Computed values

At the r²SCAN level, the calcium zirconium titanium oxide Ca₂ZrTiO₆ (space group P4/mmm) (remark: doubtful: it includes the strain energy of another functional's geometry) shows an E_form of -3.41 eV/atom.
According to PBE, intermetallic MnFePt₆ (space group P4/mmm) has an E_form of -0.28 eV/atom.
According to r2SCAN+D3(BJ)-ATM, Ag₃Ca₃PAs₂ (space group P6̄) has an E_form of -0.91 eV/atom.
According to optB86b-vdW, Sn5Ge3O8 (space group P4mm) (P4mm order with 50% unlike pairs) (remark: doubtful: it includes the strain energy of another functional's geometry) has an E_form of -1.40 eV/atom.
At the r²SCAN level, Ga8P3As3Sb2 (space group Pm) shows an E_form of -0.37 eV/atom.
According to PBE, the lead calcium zirconium oxide PbCaZr₂O₆ (space group I4̄2m) has an E_form of -2.88 eV/atom.
At the PBE+D3(BJ) level, the gallium indium nitride GaInN₂ (space group P4̄m2) shows an E_form of -0.20 eV/atom.
In experiments on BN (phase not stated), the formation enthalpy is -254.4 kJ/mol (298 K). According to rev-vdW-DF2, BN (boron nitride) (space group Fmm2) has an E_form of -1.35 eV/atom.